crystal & space group & system & functional & remark & result \\
\hline
clean Au(111) & - & ordered monolayer of the thiol C6HF5S (R-SH → RS* + ½ H2, R = pentafluorophenyl) & r2SCAN+rVV10 on rev-vdW-DF2 geometries & not checked against measurements; without the metal adatoms that real thiolates bind; without the herringbone reconstruction; a small difference, which magnifies errors & energy change per molecule added on taking the packing density from 2.75 to 3.43 per nm² (negative if energy is released) -1.2 eV; energy change per molecule added on taking the packing density from 3.43 to 3.92 per nm² (negative if energy is released) 0.1 eV \\
SiF3(ads) on Ti5Si3(0001) with Si/Ti termination & - & - & RPBE//rev-vdW-DF2 & the same calculation in rev-vdW-DF2 missed its lab check; its magnetic state may differ from rev-vdW-DF2's; the program warned about an electronic state & ΔE_f (vs. HF(g), SiH4(g), H2(g)) -4.41 eV \\
alpha-Al2O3 & R-3c & Cu on Al's site, neutral, 2 unpaired electrons & DFT-PBEsol & - & Cu-O bond length (3 nearest O atoms) 1.94 Å; harmonic copper–oxygen stretch constant for the 3 closest oxygen atoms 6.9 eV/Å²; Cu–O distance (4th to 6th nearest O atoms) 2.03 Å; bond-stretching force constant k between Cu and its 4th through 6th closest O atoms 3.6 eV/Å² \\
Mg-doped Σ9 (114)[1-10] symmetric tilt grain boundary in bcc Mo & - & sitting substitutionally on Mo positions, solute excess counted as 1.19 solute atoms per nm² & LAK + Landauer transport & the same calculation in r2SCAN missed its lab check on pure metals' clean boundaries; may not be converged & impurity-induced excess boundary resistance (resistance × area) 0.010 fΩ m²; area-specific resistance 0.968 fΩ m²; average electron reflection coefficient 53.4 %; G/A (Landauer) 0.5517 ×10¹⁵ S/m² \\
Ir(111)-supported W4 cluster & - & energetically best arrangement flat on the substrate & r2SCAN+rVV10 & - & minimum W-W interatomic distance in the cluster 2.53 Å; shortest interatomic distance to Ir in the surface 2.51 Å; Bader net charge on the supported cluster (positive = electron-deficient) 2.06 e; cluster net spin magnetic moment from Hirshfeld analysis 0.5 μB; adhesion energy of the cluster to the support, without cluster relaxation energy (positive = attractive) 16.14 eV \\
platinum & Fm-3m, No. 225 & unsupported 2.94-nm-thick nanosheet with (111) faces, made, 13-layer slab at 300 K, current in the [10-1] direction, from site projections within atomic spheres & DFT-PBEsol & - & fraction of the ballistic conductance carried by layer 1 from the top 7.1 %; fraction of the ballistic conductance carried by layer 2 from the top 8.2 %; fraction of the ballistic conductance carried by layer 3 from the top 7.7 %; fraction of the ballistic conductance carried by layer 4 from the top 7.8 %; fraction of the ballistic conductance carried by layer 5 from the top 7.6 %; fraction of the ballistic conductance carried by layer 6 from the top 7.7 % \\
gaseous CBr3I & - & name: tribromoiodomethane & ωB97X-D3(BJ) & - & net atomic charge of carbon in the Hirshfeld scheme -0.06 e; partial charge per Br atom (Hirshfeld) 0.01 e; net atomic charge of iodine in the Hirshfeld scheme 0.04 e \\
substrate-free Hf0.5Zr0.5O2 film with a thickness of 6 cation layers, cut parallel to the (100) plane of the polar Pca21 crystal & - & 2 HCl adsorbed for every 26 Å² of each face, alternately stacked Hf and Zr planes, polar direction parallel to c & r2SCAN+rVV10 & not checked against measurements & effective coordination number (ECoN) of cation layer 1 from the positive polar face 6.4; effective coordination number (ECoN) of cation layer 2 from the positive polar face 6.6; effective coordination number (ECoN) of cation layer 3 from the positive polar face 6.7; effective coordination number (ECoN) of cation layer 4 from the positive polar face 6.7; effective coordination number (ECoN) of cation layer 5 from the positive polar face 6.7; effective coordination number (ECoN) of cation layer 6 from the positive polar face 6.4 \\